First-principles data

formula  space group  system  method  d<sub>min</sub>(Pb–N), q = +1 [Å]  off-centre displacement of the Pb atom at charge +1 [Å]  d<sub>min</sub>(Pb–N), q = 0 [Å]  off-centre displacement of the Pb atom at charge 0 [Å]  d<sub>min</sub>(Pb–N), q = -1 [Å]  off-centre displacement of the Pb atom at charge -1 [Å]
GaAl7N8  Cm  Pb on Ga's site, an ordered alloy  DD-RSH-CAM  2.10  0.01  2.19  0.04  2.24  0.12